Simulation summary

compound  symmetry  system  method  remark  result
bulk MnCl₂ crystal  R-3m  etch reaction MnCl2(s) + PEt3(g) → MnCl2(PEt3)(g)  rev-vdW-DF2//r2SCAN+rVV10  only r2SCAN+rVV10 has a lab check's verdict  overall ΔE per removed atom 0.73 eV
the product complex of the gas-phase ligand exchange W(CH3)2F4 + Al(CH3)3 → W(CH3)3F3 + Al(CH3)2F  -  singlet  PW6B95-D3(BJ)//ωB97X-D3(BJ)  not checked against measurements  relative enthalpy at 298 K (vs. separated reactants) -173.6 kJ mol⁻¹
CH₃O adsorbed on the Rh(211) surface precovered with 2.8 × 10^14 CH₂CHCH₂/cm²  -  1.07 nm² cell  rev-vdW-DF2  -  closest O(ads)–Rh(surf) contact 2.09 Å; longest C-H bond length in the adsorbate 1.11 Å; d(C–O) in the adsorbate 1.43 Å
LaF₃(0001) surface  -  ligand transfer F* + GeCl4 → Cl* + GeFCl3, which hands Cl to a top La atom (originally bonded to 9 F), 1.33 nm² cell  ωB97M-V//r2SCAN+rVV10  r2SCAN+rVV10 missed its lab check on barriers; other bonds change too; the saddle may be that of another motion  energy barrier from the adsorbed state 0.68 eV; ΔETS (relative to the separated reactants) -0.04 eV; reverse barrier from an intermediate 1.03 eV; maximum energy climb along the path through desorption, from any state to a later one 0.95 eV
cubic GaAs  F-43m, no. 216  Be on Ga's site at the As core of the perfect 60° dislocation, Burgers vector 1/2⟨110⟩, line along ⟨110⟩, glide plane (111), core structure: glide set, with a 5/7 ring and a single period, one defect per 16.0 Å of line  HSE06 on r2SCAN geometries  the same calculation in r2SCAN missed its lab check in Si; includes the potential of a charged line, which depends on the cell  dislocation binding energy for a Fermi level 0.17 eV above the valence band maximum, positive if attractive 0.92 eV; dislocation binding energy for a Fermi level 1.08 eV above the valence band maximum, positive if attractive 0.06 eV
amorphous gallium-zinc oxide (2:1 Ga:Zn)  -  O atom (bonded to 2 Ga and 1 Zn; 3.40 Å from the defect) at interstitial H (charge -1; as a hydroxyl; nearest metals Ga at 2.5 Å, Zn at 2.5 Å, Zn at 2.5 Å, Zn at 2.6 Å and Ga at 2.7 Å)  r2SCAN meta-GGA  not checked against measurements; a learned potential made the glass; metals trap two of the electrons; includes a lasting rearrangement of the glass; without the cell's charged background, about 0.2 eV higher per unit of positive charge; with the core hole its sign may differ  initial-state O 1s core-level shift (CLS) from the mean O binding energy in the defect-free film 0.13 eV; O 1s binding energy shift without final-state effects, relative to the same atom in the absence of the defect 0.10 eV
reaction Ru(C6H6)(tmm)* → Ru(cyclo[CCHCHCHCHCH])(tmm)* + H* on Ru(0001) precovered with 10.1 O per nm²  -  1.59 nm² cell, tmm: trimethylenemethane  rev-vdW-DF2  this method missed its lab check on clean surfaces' barriers; any barrier to entering the layer is left out  ETS relative to the gas-phase reactant -0.11 eV
K interstitial in a-MoN  -  relaxed from the largest voids, mean over sites  RPBE on r2SCAN geometries  the same calculation in r2SCAN missed its lab check; a learned potential made the glass; other atoms move most in some hops; the glass settled further at some sites; single hops understate the barrier to diffusion  lowest barrier for a single hop 1.55 eV
single Bi adatom on a MoTe₂ monolayer  -  -  transition-state theory on PBEsol with r2SCAN+rVV10's prefactor  the same calculation in r2SCAN+rVV10 missed its lab check on barriers; a closer site of lower spin may have been missed  site-to-site jump frequency per path along the easiest direction at 25 °C 1.2e+10 s⁻¹; site-to-site jump frequency per path along the easiest direction at 100 °C 2.6e+10 s⁻¹
β-Ga₂O₃  -  calcium–indium complex (Ca_Ga–In_Ga), charge +1, spin 1, on the Ga site with 6 O at a mean 2.00 Å and the Ga site with 6 O at a mean 2.00 Å, about C1 symmetry, nucleus: In with 6 O at 2.07 to 2.22 Å, part of the defect, 3.76 Å from the atom with the most spin  HSE06 hybrid DFT  -  ¹¹⁵In nuclear quadrupole coupling constant 127 MHz; asymmetry of the EFG tensor 0.40; Voronoi spin population of the atom 0.000 electrons
short-circuited Ru/wz-AlN/Ru heterostructure with all layers (0001)-oriented  -  8 cation planes thick, hcp Ru strained to fit the film, abrupt single-domain model, with 1 N added for each outermost cation at its top interface, polarized toward the top interface  r2SCAN+rVV10  not checked against measurements; sensitive to the k-mesh in the reference capacitor  change in the top electron barrier on going from the stoichiometric to the off-stoichiometric interface 0.03 eV
amorphous indium gallium zinc oxide with an atomic ratio of In:Ga:Zn = 3:2:1  -  O atom (bonded to 2 In and 2 Zn; 2.65 Å from the defect) at an O vacancy (charge +2; the missing O was bonded to 3 In and 1 Zn; nearest metals In at 2.3 Å, In at 2.3 Å, Zn at 2.5 Å, In at 2.5 Å and Ga at 3.4 Å)  r2SCAN meta-GGA  such values missed their lab check; a learned potential made the glass; includes a lasting rearrangement of the glass  oxygen-17 quadrupolar coupling C_Q -2.07 MHz; asymmetry ηQ of the quadrupole coupling tensor 0.67
CuAl2  I4/mcm  Mn-F pair (Mn on Cu's site and interstitial F), θ phase structure, 96-site supercell  PBEsol on rescaled r2SCAN geometries  not checked against measurements; the functionals find different magnetic states  Eb of the most stable configuration found (Eb > 0 for attraction) 0.002 eV
subsurface interstitial O under the stepped Ir(211) surface  -  the most weakly bound atom of an adsorbed layer of 15.1 O atoms/nm² (11 per cell), with the others left on the surface, most stable site up to 2.15 Å deep  r2SCAN+rVV10 on rescaled rev-vdW-DF2 geometries  the same calculation in rev-vdW-DF2 missed its lab check on pure metals  energy with respect to surface-adsorbed O -0.20 eV
AbC CaB-stacked parallel bilayer of MgCl₂ over PtS₂  -  sites lettered from the bottom, anions in capitals, strained to a common lattice  HSE06-D3(BJ) on r2SCAN+rVV10 geometries  not checked against measurements; sensitive to the layer spacing, which this method didn't relax  interlayer sliding energy measured from the AbC AbC registry 83.28 meV per unit cell
amorphous gallium-zinc oxide (1:2 Ga:Zn)  -  O atom (bonded to 4 Zn; 2.47 Å from the defect) at an O vacancy holding two H (charge 0; as two H on metals; the missing O was bonded to 1 Ga and 3 Zn; nearest metals Zn at 2.0 Å, Ga at 2.2 Å, Zn at 2.3 Å, Zn at 2.3 Å and Ga at 3.3 Å)  r2SCAN meta-GGA  such values missed their lab check; a learned potential made the glass  oxygen-17 quadrupolar coupling C_Q -1.50 MHz; asymmetry ηQ of the quadrupole coupling tensor 0.70